Simulation summary

Within r2SCAN, an In atom (bonded to 6 O at 2.13 to 2.31 Å) in amorphous In-Zn oxide (In:Zn = 5:1) (defect-free, quenched sample 1) (remark: such values missed their lab check, which had only other elements; a learned potential made the glass) is found to have a QCC C_Q for In-115 of -24 MHz and an electric field gradient asymmetry parameter of 0.20.
Within transition-state theory on HSE06-D3(BJ)//r2SCAN+rVV10 (no better than guessing on published processes), the initial uptake of (benzene)(1,3-cyclohexadiene)ruthenium with no inhibitor on non-crystalline MoO$_3$ bearing 4.1 surface OH per nm² as a stand-in for the native oxide of Mo metal in comparison with non-crystalline SiO$_2$ bearing 4.1 surface OH per nm² (under 10 Pa of precursor) (remark: r2SCAN+rVV10 missed its lab check on sticking probabilities; first steps on ideal surfaces, not a film's selectivity; one patch of a glass that a learned potential made; the limits are for a further step that takes 1 s or no time; the slab has a lower form; this approach missed its lab check on selectivity; uptake on SiO2 may be too low; uptake on oxidised Mo is rough) is found to have a log₁₀ of uptake rate on oxidized Mo over SiO$_2$ (lower limit, 150 °C) of -3.7, a log₁₀ of uptake rate on oxidized Mo over SiO$_2$ (lower limit, 250 °C) of -3.1, a log₁₀ of uptake rate on oxidized Mo over SiO$_2$ (lower limit, 350 °C) of -3.5, an upper bound on log10(r$_{ox}$-Mo/r_SiO$_2$) at 150 °C of 4.7, an upper bound on log10(r$_{ox}$-Mo/r_SiO$_2$) at 250 °C of 2.1 and an upper bound on log10(r$_{ox}$-Mo/r_SiO$_2$) at 350 °C of 4.8.
One impact of a neutral 15 eV Ar atom on rearranged form of amorphous SiO2 with F (incident along the normal, aimed at a point 0.1 Å from the highest Si atom, on a line that passes 0.89 Å from F 0.8 Å above the top and 0.10 Å from Si 0.4 Å below the top, slab at 0 K, depths below the host's highest atom, negative above it) was studied in r2SCAN molecular dynamics (remark: the total energy wasn't well conserved; one trajectory, not a mean; a learned potential made the glass), where its E$_k$(slab) after 89.9 fs equals 4.58 eV, its E$_k$(slab) after 110.9 fs equals 4.87 eV, its E$_k$(slab) after 151.5 fs equals 5.15 eV and its E$_k$(slab) after 274.3 fs equals 5.23 eV.
A surface Ir atom (bonded to H and 9 Ir; 1.2 Å below the adsorbate-free surface's top heavy atom) beside reacted CH2 (split into CH (on Ir and O) and H (on Ir)) on Ir(111)-(2×2) with 0.25 ML of O in fcc sites (areal coverage of 0.98 per square nanometer) was studied in RPBE ΔSCF on r2SCAN+rVV10 geometries (remark: other products may be lower), where its Ir 4f7/2 binding energy (referenced to the Fermi level, calibrated to one measured line) equals 60.44 eV and its Ir 4f7/2 CLS relative to the substrate component equals -0.37 eV.